First-principles data

A pair made of O-site C and H at an interstitial site in α-Al<sub>2</sub>O<sub>3</sub> (lowest-energy structure taken separately for each charge) was studied in DD-r2SCAN (remark: the supercell may bias an open shell's anisotropy; not checked against measurements), where its slope of the formation energy with tensile biaxial strain in the (001) plane (charge 0) equals -123 meV/%, its slope of the formation energy with tensile strain under uniaxial stress along [100] (charge 0, minimum over orientations) equals -67 meV/% and its slope of the formation energy with tensile strain under uniaxial stress along [100] (charge 0, maximum over orientations) equals -21 meV/%. Within r²SCAN, a pair made of Hf-site Ti and an O self-interstitial in monoclinic HfO<sub>2</sub> (P2<sub>1</sub>/c) (lowest-energy structure taken separately for each charge) (remark: the supercell may bias an open shell's anisotropy; not checked against measurements) is found to have a slope of the formation energy with tensile biaxial strain in the (001) plane (charge +1, Fermi level at the valence band top) of 70 meV/% and a slope of the formation energy with tensile strain under uniaxial stress along [100] (charge +1, Fermi level at the valence band top) of 0 meV/%.